Crystal & Symmetry & Theory & Result \\
\hline
Ba$_2$PdO$_2$Cl$_2$ & No. 139 & r²SCAN & E$_{form}$ -2.27 eV/atom \\
LiBeB$_4$N$_5$ & No. 57 & r2SCAN+rVV10 & volumetric mass density 2.17 g/cc; energy relative to the most stable decomposition products 22 meV/atom; cohesive energy E$_c$ 6.26 eV/atom \\